Calculated properties

A silver-on-palladium substitution in BaSr3Pd (space group Pm-3m, cubic) (12.5% Ag) was studied in HSE06 hybrid DFT, where its density of states within about 0.4 eV of the Fermi level equals 0.721 states/eV per atom.
A silver-on-iridium substitution in Cu3Au-type TaIr3 (1 in 24) was studied in vdW-DF-cx, where its density of states within about 0.4 eV of the Fermi level equals 0.413 states/eV per atom.
WFeCo2 (space group P4/mmm, tetragonal) was studied in DFT-LDA, where its density of states within about 0.4 eV of the Fermi level equals 1.034 states/eV per atom.
An iodine-on-sulfur substitution (site 1 of 2) in Y4CS3 (space group I4/mmm, tetragonal) (1 in 12) was studied in HSE06 hybrid DFT, where its density of states within about 0.4 eV of the Fermi level equals 0.278 states/eV per atom.
CoZnSb (space group F-43m, cubic) was studied in r2SCAN meta-GGA, where its density of states within about 0.4 eV of the Fermi level equals 0.724 states/eV per atom.
Nb (niobium) was studied in DFT-LDA, where its density of states within about 0.4 eV of the Fermi level equals 1.381 states/eV per atom.
A silver-on-magnesium substitution in MgSc3Ru2 (space group P4/mmm, tetragonal) (11.1% Ag) was studied in r2SCAN meta-GGA, where its density of states within about 0.4 eV of the Fermi level equals 0.561 states/eV per atom.
Within BEEF-vdW, SnGe14C (space group P3m1) is found to have a density of states within about 0.4 eV of the Fermi level of 0.090 states/eV per atom.